DFT results

[PBEsol+SOC] SrAuO2 (space group C2/m), P_O (4-fold site), 1 in 12: total magnetic moment per cell = 0.984 μB, max. atomic spin moment ms = 0.269 μB, maximum absolute m_orb over all atomic sites = 0.017 μB
[TASK] TaPtAl (space group F-43m), Al_Pt^0, 24-atom cell: total magnetic moment per cell = 2.995 μB, max. atomic spin moment ms = 0.552 μB
[MS-PBEl] AgNiSO4F (space group P-1), neutral Ni vacancy (site 1 of 2), 32-atom cell: total magnetic moment per cell = 4 μB, max. atomic spin moment ms = 1.778 μB
[optB88-vdW] CaY2O4 (space group Fd-3m), vanadium-on-Y substitution, 1 in 16: total magnetic moment per cell = 2 μB, max. atomic spin moment ms = 1.787 μB
[DFT-PBEsol] ordered Zr0.5Ti0.5O2 (space group I4_1md), v_O^0 (next to 2 Ti and 1 Zr), 36-atom cell: total magnetic moment per cell = 2 μB, max. atomic spin moment ms = 0.250 μB
[r2SCAN+rVV10] Cu2SiS3 (space group Cmc2_1), Ni_Cu, 1 in 12: total magnetic moment per cell = 1 μB, max. atomic spin moment ms = 0.891 μB
[PBEsol+SOC] Ca3InN3 (space group Cmcm), v_Ca^0 (site 2 of 2), 28-atom cell (remark: doubtful: the moment doesn't fit the electron count, so bands are partly filled on this k-mesh): total magnetic moment per cell = 1.671 μB, max. atomic spin moment ms = 0.224 μB, maximum absolute m_orb over all atomic sites = 0.001 μB
[DFT-PBEsol] ordered Ga0.875Al0.125P0.75As0.25 (space group Cmm2), v_P^0 (site 3 of 3), 32-atom cell (remark: doubtful): total magnetic moment per cell = 0.333 μB, max. atomic spin moment ms = 0.038 μB
[r2SCAN+rVV10] cadmium diarsenide (CdAs2) (space group I4_122), Mo_Cd, 1 in 16: total magnetic moment per cell = 3.977 μB, max. atomic spin moment ms = 2.826 μB
[DFT (LDA)] beta-bismuth niobate, Pt_Bi (7-fold site), 25% Pt: total magnetic moment per cell = 0.999 μB, max. atomic spin moment ms = 0.469 μB
[B3LYP] SbTe (space group P-3m1), Re_Sb (site 2 of 3), 1 in 18 (remark: doubtful): total magnetic moment per cell = 0.500 μB, max. atomic spin moment ms = 0.232 μB
[DFT (r2SCAN)] silica (SiO2) (space group Cc), Sb_Si (site 2 of 2), 1 in 12: total magnetic moment per cell = 1 μB, max. atomic spin moment ms = 0.206 μB
[DFT (r2SCAN)] AgAlSnSe4 (space group I-4), P substituting for Se, 1 in 20: total magnetic moment per cell = 1 μB, max. atomic spin moment ms = 0.425 μB
[MS1] Ba2WO5 (space group Pnma), Ru_W, 1 in 4: total magnetic moment per cell = 2.001 μB, max. atomic spin moment ms = 1.212 μB
[r2SCAN+rVV10] manganese gallate (MnGa2O4) (space group I-4), v_Mn^0, 35-atom cell: total magnetic moment per cell = 18 μB, max. atomic spin moment ms = 4.177 μB
[DFT (r2SCAN)] LiH2OCl (space group Pmma), S_Cl, 1 in 8: total magnetic moment per cell = 1 μB, max. atomic spin moment ms = 0.543 μB
[DFT (LDA)] SnGe3Si12 (space group P1), neutral Ge vacancy (site 1 of 3), 48-atom cell: total magnetic moment per cell = 0.000 μB, max. atomic spin moment ms = 0.000 μB
[r2SCAN+D3(BJ)-ATM] zinc molybdate (ZnMoO4) (space group P2/c), Ag_Zn, 1 in 4: total magnetic moment per cell = 1 μB, max. atomic spin moment ms = 0.469 μB
[vdW-DF2] BaLa2S4 (space group I-42d), Sb_S, 1 in 16: total magnetic moment per cell = 0.991 μB, max. atomic spin moment ms = 0.200 μB
[DFT-PBEsol] ordered MgS0.25Te0.75 (space group Pmn2_1), Sb_S, 1 in 4: total magnetic moment per cell = 1 μB, max. atomic spin moment ms = 0.312 μB
[TASK] cubic strontium titanate (space group Pm-3m), Au_Ti, 12.5% Au (remark: doubtful): total magnetic moment per cell = 0.407 μB, max. atomic spin moment ms = 0.197 μB
[SOGGA] BaNiO3 (space group P63mc), Ta substituting for Ni, 1 in 6: total magnetic moment per cell = 1.001 μB, max. atomic spin moment ms = 0.600 μB
[hybrid DFT (HSE06)] Ta3Nb2V2N7 (space group P3m1), Bi_Ta (site 3 of 3), 16.7% Bi (remark: doubtful): total magnetic moment per cell = 0.251 μB, max. atomic spin moment ms = 0.169 μB
[DFT-PBEsol] KTlCl2 (space group R3m), Eu_K, 1 in 7: total magnetic moment per cell = 7.915 μB, max. atomic spin moment ms = 6.818 μB
[r2SCAN+D3(BJ)-ATM] Y3MoO6 (space group R-3), vanadium-on-Mo substitution (site 2 of 2), 1 in 4: total magnetic moment per cell = 11 μB, max. atomic spin moment ms = 1.981 μB
[hybrid DFT (HSE06)] Sr2CuO2Cl (space group R-3m), N substituting for O, 1 in 8: total magnetic moment per cell = 1 μB, max. atomic spin moment ms = 0.447 μB
[r2SCAN+rVV10] scheelite-type barium tungstate (space group I4_1/a), Bi_W, 1 in 4: total magnetic moment per cell = 1 μB, max. atomic spin moment ms = 0.263 μB
[r2SCAN+D3(BJ)] LaOH (space group R-3m), v_H^0, 24-atom cell: total magnetic moment per cell = 1 μB, max. atomic spin moment ms = 0.051 μB
[DFT-PBEsol] ScMoO4F (space group C2/m), v_Sc^0, 28-atom cell (remark: doubtful: the cell isn't fully relaxed): total magnetic moment per cell = 3 μB, max. atomic spin moment ms = 0.428 μB
[SCAN] Mg14MnGa (space group P-6m2), Ga_Mg^0 (next to 1 Ga, 10 Mg and 1 Mn), 48-atom cell (remark: doubtful): total magnetic moment per cell = 12.11 μB
[DFT-PBEsol] YSc2GaN4 (space group Pm), Mg_Sc (site 2 of 2), 1 in 8 (remark: doubtful): total magnetic moment per cell = 0.319 μB, max. atomic spin moment ms = 0.049 μB
[DFT (r2SCAN)] cuprite (cuprous oxide), P_Cu, 1 in 32 (remark: doubtful: the moment doesn't fit the electron count, so bands are partly filled on this k-mesh): total magnetic moment per cell = 1.852 μB, max. atomic spin moment ms = 0.341 μB